Simulation summary

bond cleavage in SiI2N(CH3)2* to yield N(CH3)2* and SiI2* on the Si-terminated HfSi(210) slab (bulk cell with b < c < a); harmonic transition-state theory on RPBE//rev-vdW-DF2 (remark: only an estimate, as no saddle converged); log10 of the forward rate constant in s⁻¹ (200 °C) 7.7; log10 of the forward rate constant in s⁻¹ (300 °C) 8.5; log10 of the forward rate constant in s⁻¹ (400 °C) 9.1; log10 of the backward rate constant in s⁻¹ (300 °C, per site at unit coverages) 8.7
amorphous In-Ga-Zn oxide (In:Ga:Zn = 2:3:1), O atom (bonded to 3 In and 1 Zn; 3.53 Å from the defect) at interstitial H (charge -1; as a hydroxyl; nearest metals Zn at 2.3 Å, Zn at 2.4 Å, Ga at 2.5 Å, Ga at 2.6 Å and Zn at 2.7 Å); LAK on r2SCAN geometries (remark: such values missed their lab check; a learned potential made the glass; metals trap two of the electrons, and in HSE06 such forms are almost never as stable as charge +1); quadrupole coupling C_Q of ¹⁷O -2.01 MHz
α-cristobalite SiO2(101) slab with single (Q3) silanols at a coverage of 4.9 nm⁻², N atom (in C4H12N2P; bonded to 2 C and P; one of 2 alike) of the adsorbed product of the step O-H* + P(NMe2)3 → O-P(NMe2)2* + HNMe2, θ = 0.61 nm⁻²; PBEsol ΔSCF on r2SCAN+rVV10 geometries (remark: its lab check passed, but had no case like this; the product may have lower forms); core-level N 1s binding energy (from the vacuum level of the adsorbate-free surface, calibrated to one measured line) 404.81 eV
antipolar orthorhombic Pbca Hf0.25Zr0.75O2 with a gallium cation fraction of 6.25% and a compensating oxygen-vacancy concentration of 1.56% of O sites, fully relaxed, single Zr23Hf7Ga2O63 SQS; DFT (PBEsol) (remark: not checked against measurements); energy relative to the polar Pca21 phase 1.5 meV per formula unit
S_O near the interface of monolayer MoS2 capped with amorphous HfO2, z = 5.5 Å into a-HfO2 (z = 0 at interface 2), bonding neighbors: 3 Hf; TASK (remark: one site in one model; not converged with the cell's size; its depth differs with its charge; the same calculation in HSE06 missed its lab check); transition level above valence band of monolayer MoS2 (+4/+2) 1.03 eV; transition level above valence band of monolayer MoS2 (+2/0) 1.55 eV
rearranged form of amorphous Si3N4 with F and NH, one impact of a neutral 15 eV Ar atom, incident along the normal, aimed at a point 0.1 Å from the middle of the widest gap between the top atoms, on a line that passes 0.24 Å from H 1.7 Å below the top and 0.37 Å from N 2.5 Å below the top, slab at 0 K, depths below the host's highest atom, negative above it; r2SCAN molecular dynamics (remark: one trajectory, not a mean; a learned potential made the glass); depth of the projectile (at 57.1 fs) 1.79 Å; depth of the projectile (at 79.5 fs) 1.90 Å; depth of the projectile (at 117.5 fs) 1.30 Å; depth of the projectile (at 172.4 fs) 0.13 Å; depth of the projectile (at 195 fs) -0.44 Å; depth of the projectile (at 237.7 fs) -1.57 Å
subsurface interstitial O under the Ni/Si-terminated NiSi(010) surface, axes b < a < c, the most weakly bound atom of an adsorbed layer of 5.2 O atoms/nm² (3 per cell), with the others left on the surface, most stable site 2.15 to 4.3 Å deep; rev-vdW-DF2 (remark: metastable, as a structure with a displaced host atom lies lower); largest displacement of a host atom (in the cell, from all its O atoms together) 0.82 Å; strain energy of the host lattice (in the cell, from all its O atoms together) 2.18 eV
Ti [P63/mmc], substitutional La solute on the Ti site at the (0001) deformation fault (I2); r2SCAN meta-GGA (remark: this method missed its lab check); change in the fault energy per 1% of sites (estimated for a dilute random solution) -30.3 mJ/m²
fluorinated m-HfO2(-111) at a coverage of 18.3 F atoms nm⁻², O atom (bonded to O, and to Hf of the surface) of intact adsorbed O3, θ = 0.76 nm⁻²; r2SCAN ΔSCF on r2SCAN+rVV10 geometries (remark: not checked against measurements; the surface is metastable, as it has a lower form); initial-state part of the O 1s shift (relative to O bonded to O in gaseous O3) 1.73 eV
layered hexagonal (held flat) AlN with Mg on 8.33% of the cation sites and Sn on 8.33% of the cation sites, stress-free, one quasi-random Al40Mg4Sn4N48 cell; r2SCAN+rVV10 (remark: the same calculation in HSE06 missed its lab check); calculated band gap (counting any defect levels) 2.58 eV
the reaction Rh(MeCp)(chd)* + O* → Rh(cyclo[C(CH2)CHCHCHCH])(chd)* + OH* on Rh(211) precovered with 7.9 O per nm², 1.78 nm² cell, chd: 1,3-cyclohexadiene; harmonic transition-state theory on rev-vdW-DF2 (remark: this method missed its lab check on clean surfaces' barriers; the layer rearranges into a higher form than its reference, and a lower one may exist; an adsorbate's ring lies on the surface, and has nearly left its metal; may be too fast, as any rise to the separated fragments isn't counted); log10 of the forward rate constant in s⁻¹ (200 °C, per site at unit coverages) 5.2; log10 of the forward rate constant in s⁻¹ (300 °C, per site at unit coverages) 6.5; log10 of the forward rate constant in s⁻¹ (400 °C, per site at unit coverages) 7.5
H/NbN(100) with 2.6 H atoms nm⁻² adsorbed on the originally clean surface, reaction 1/2 H2(g) → H(surface), surface area of 0.78 nm² per cell; rev-vdW-DF2//r2SCAN+rVV10 (remark: not checked against measurements); mean reaction energy (from zero up to this coverage) 0.06 eV; mean reaction energy (from 1.3 per nm² up to this coverage) 0.08 eV
HfS2-supported HfSSe layer (Se-Hf-S bottom to top) under the AbC AcB → AbC BaC sliding transition, bottom-up stacking notation, uppercase anions, strained into a commensurate 1×1 cell; DFT-LDA (remark: not checked against measurements); lattice constant 3.591 Å; change in the electrostatic potential step (vacuum above minus below) -179.6 mV; switchable 2D polarization (half the magnitude of the change in the vertical dipole per area) 0.795 pC/m; sliding barrier (out of AbC AcB stacking) 13.83 meV per unit cell; sliding barrier per area (out of AbC AcB stacking) 1.238 meV/Å²; sliding barrier (out of AbC BaC stacking) 9.27 meV per unit cell
Ru [Fm-3m], under [110] uniaxial compressive stress; r2SCAN meta-GGA; transverse strain (perpendicular to the load and to [001], at 0.8% compressive strain) 0.0 %; transverse strain (perpendicular to the load and to [001], at 2% compressive strain) 0.0 %; transverse strain (perpendicular to the load and to [001], at 4% compressive strain) -0.1 %; transverse strain (perpendicular to the load and to [001], at 6% compressive strain) -0.1 %
one chlorine atom introduced into the amorphous Ti35Si22N43 structure, for 50% equilibrium filling of the most stable site under ideal Cl2 gas, averaged over the simulated samples; PBEsol on rescaled r2SCAN geometries (remark: not checked against measurements; a site's energy may be too low, if the glass itself settled; a most stable site has a host atom moved to another place, and a lower one may have been missed; the glass itself settled at a site, which makes this unsure; a learned potential made the glass); log10 of the gas pressure in bar (25 °C) -47.5; log10 of the gas pressure in bar (100 °C) -36.1; log10 of the gas pressure in bar (400 °C) -16.1
C [Fd-3m], Ge on C's site at the Frank partial of interstitial type, Burgers vector 1/3⟨111⟩, line along ⟨110⟩, fault plane (111), core structure: 5/7 ring, with every atom fourfold, one defect per 10.1 Å of line; r2SCAN meta-GGA; distance from Ge to its nearest atom (in the bulk, charge 0) 1.77 Å; Löwdin charge of Ge (in the bulk, charge 0) 1.05 e; relaxation volume (in the bulk, charge 0) 11.0 Å³
Ni2Si [Pnma], Fe substitutional on Si; optB86b-vdW on r2SCAN geometries (remark: not checked against measurements); solution energy (against bulk Fe and bulk Si) 1.69 eV
wurtzite AlN [P63mc], complex formed by a vacant Al site and a Ge substitutional on Al, charge -1, spin 1/2, about Cs symmetry, nucleus: Ge with 4 N at 1.79 to 1.91 Å, part of the defect, 4.9 Å from the atom with the most spin; DD-PBE0 on HSE06 geometries; quadrupole coupling eQVzz/h of ⁷³Ge 40.2 MHz; net spin on the atom (in its Voronoi cell) 0.000 electrons
borophosphosilicate glass with three B and two P to 14 Si (modelled as Si28B6P4O75), reaction Si-O + CH3OH → Si-OCH3 + H-O of one molecule with one Si-O bond, at one 1.62 Å bond picked as typical, with the attacked Si bonded to 4 O, and the leaving O to 2 Si at an angle of 143° to the bond; transition-state theory on r2SCAN+rVV10 (remark: not checked against measurements; the glass is a bond-switching model; no tunnelling or back reaction); log10 of the prefactor in s⁻¹ (including the zero-point term, 25 °C) 14.1; log10 of the rate constant in s⁻¹ (once the molecule is beside the bond, 400 °C) 1.5; log10 of the rate per bond in s⁻¹ (in equilibrium with the gas at 1 bar, 400 °C) -8.2; log10 of the prefactor in s⁻¹ (including the zero-point term, 400 °C) 13.1; log10 of the rate constant in s⁻¹ (once the molecule is beside the bond, 900 °C) 6.1; log10 of the rate per bond in s⁻¹ (in equilibrium with the gas at 1 bar, 900 °C) -3.0
the reaction Mo(CH2CHCH2)Cp(CO)2* → Mo(CH2CCH2)Cp(CO)2* + H* on Mo(321) precovered with 6.6 CO per nm², 1.67 nm² cell; r2SCAN+rVV10//rev-vdW-DF2 (remark: the same calculation in rev-vdW-DF2 missed its lab check on clean surfaces' barriers; the barrier may be far too high, as the path may not begin at the reactant's lowest pose; any barrier to entering the layer is left out); energy of the transition state relative to the gas-phase reactant -3.38 eV
elementary step CH3CH* → CH2CH* + H* at the Al/Ru-terminated (110) surface of RuAl; r2SCAN+rVV10//rev-vdW-DF2 (remark: the same calculation in rev-vdW-DF2 missed its lab check; the slab's lower magnetic state isn't used); activation barrier from the adsorbed reactant 0.14 eV
the reaction Al(C2H5)Cl2* → Al(C2H5)Cl* + Cl* on Al-terminated D023-ZrAl3(110); harmonic transition-state theory on r2SCAN+rVV10//rev-vdW-DF2 (remark: the same calculation in rev-vdW-DF2 missed its lab check on barriers); log10 of the forward rate constant in s⁻¹ (200 °C) 11.2; log10 of the forward rate constant in s⁻¹ (300 °C) 11.5; log10 of the forward rate constant in s⁻¹ (400 °C) 11.7; log10 of the backward rate constant in s⁻¹ (300 °C, per site at unit coverages) 11.2; log10 of the reaction probability per collision from the gas (300 °C) 0.0
the aqueous cleavage of the B-O bond of B(OH)2-OSi(OH)3 (a cluster model of borosilicate glass) by water, no further explicit waters, etchant at 1 mol/L, direct path with no adduct; PBE0-D3(BJ)/SMD//B3LYP-D4 (remark: this method missed its lab check); Gibbs energy barrier at 25 °C (largest rise from the reactants or any minimum reached first) 139.7 kJ/mol; log10 of the Eyring rate per bond in s⁻¹ (25 °C, in pure water) -11.7
Ge–O bond cleavage in Ge(OH)3-OGe(OH)3 (a cluster model of GeO2) by HF in aqueous solution, no additional explicit waters, 1 M etchant, associative pathway; PBE0-D3(BJ)/SMD//B3LYP-D4 (remark: this method missed its lab check; the change with temperature is unreliable); log10 of the Eyring rate per bond in s⁻¹ (80 °C, 1 mol/L of etchant) 3.1